* amorphous SiO2 with 4.1 OH per nm², etch step (*O)2SiF2 + CHF3(g) → (*O)SiF3 + *OCHF2 (CHF3 breaking the Si-O back bond; once the site has reacted with 1 HF), at the Si that starts bonded to F at 1.57, F at 1.58, O at 1.60 and O at 1.61 Å, whose 1.61 Å bond breaks, 1.45 nm² cell: transition-state theory on HSE06-D3(BJ)//r2SCAN+rVV10 with a CCSD(T) cluster correction (remark: r2SCAN+rVV10 missed its lab check on barriers; one patch of a glass that a learned potential made; one site of one small amorphous model; the saddle may be that of another motion; the surface is metastable, as it has a lower form) log10 of the rate of crossing the barrier in s⁻¹ (from the gas at 1 Torr, per free site, 25 °C) -38.4, log10 of the rate of crossing the barrier in s⁻¹ (from the gas at 1 Torr, per free site, 250 °C) -21.4, log10 of the rate of crossing the barrier in s⁻¹ (from the gas at 1 Torr, per free site, 600 °C) -12.1, log10 of the rate constant of crossing the barrier in s⁻¹ (from the adsorbed state, 25 °C) -32.8, log10 of the rate constant of crossing the barrier in s⁻¹ (from the adsorbed state, 250 °C) -13.8, log10 of the rate constant of crossing the barrier in s⁻¹ (from the adsorbed state, 600 °C) -3.7
* H-covered Si(001)-2×1, strained by −1.5% in its plane, reaction SiCl2(g) + H* → SiHCl2* (insertion in a surface bond) at a surface Si atom, 2.29 nm² cell: transition-state theory on ωB97M-V//r2SCAN+rVV10 (remark: not checked against measurements) log10 of the rate of crossing the barrier in s⁻¹ (from the gas at 1 Torr, per free site, 400 °C) -1.1, log10 of the rate of crossing the barrier in s⁻¹ (from the gas at 1 Torr, per free site, 600 °C) -0.5, log10 of the rate of crossing the barrier in s⁻¹ (from the gas at 1 Torr, per free site, 800 °C) 0.0, log10 of the rate of crossing the barrier in s⁻¹ (from the gas at 1 Torr, per free site, 1000 °C) 0.3, log10 of the rate constant of crossing the barrier in s⁻¹ (from the adsorbed state, 400 °C) 6.8, log10 of the rate constant of crossing the barrier in s⁻¹ (from the adsorbed state, 600 °C) 8.1
* a-Si3N4 with 4.3 NH2/nm² and 4.3 NH/nm², etch step (*N)2(*NH)Si(NH2) + HF(g) → (*N)2SiF(NH2)···*NH2 (HF adding across the Si-N back bond (to *NH)), at the Si that starts bonded to N at 1.71, N at 1.71, N at 1.81 and N at 1.85 Å, 1.16 nm² cell: transition-state theory on r2SCAN+rVV10 (remark: this method missed its lab check on barriers; a lower path may exist; its edge-sharing tetrahedra may be unusually reactive; one patch of a glass that a learned potential made; one site of one small amorphous model; the surface is metastable, as it has a lower form) log10 of the rate of crossing the barrier in s⁻¹ (from the gas at 1 Torr, per free site, 250 °C) -5.7, log10 of the rate of crossing the barrier in s⁻¹ (from the gas at 1 Torr, per free site, 600 °C) -2.6, log10 of the rate constant of crossing the barrier in s⁻¹ (from the adsorbed state, 25 °C) -17.3, log10 of the rate constant of crossing the barrier in s⁻¹ (from the adsorbed state, 250 °C) -4.7, log10 of the rate constant of crossing the barrier in s⁻¹ (from the adsorbed state, 600 °C) 2.0
* H-terminated Si0.5Ge0.5(100)-(2×1) with one H per dimer atom, etch step (*Ge)(*Si)Si(OH)2 + H2O(g) → (*Si)Si(OH)3 + *GeH (H2O breaking the Si-Ge back bond; once the site has reacted with 1 H2O), at the Si that starts bonded to O at 1.64, O at 1.65, Si at 2.36 and Ge at 2.40 Å, whose 2.40 Å bond breaks, 1.22 nm² cell: transition-state theory on HSE06-D3(BJ)//r2SCAN+rVV10 with a ωB97M-V cluster correction (remark: r2SCAN+rVV10 missed its lab check on barriers; one random arrangement of the alloy) log10 of the rate of crossing the barrier in s⁻¹ (from the gas at 1 Torr, per free site, 25 °C) -10.9, log10 of the rate of crossing the barrier in s⁻¹ (from the gas at 1 Torr, per free site, 250 °C) -5.6, log10 of the rate of crossing the barrier in s⁻¹ (from the gas at 1 Torr, per free site, 600 °C) -2.6, log10 of the rate constant of crossing the barrier in s⁻¹ (from the adsorbed state, 25 °C) -7.4, log10 of the rate constant of crossing the barrier in s⁻¹ (from the adsorbed state, 250 °C) 0.7, log10 of the rate constant of crossing the barrier in s⁻¹ (from the adsorbed state, 600 °C) 5.0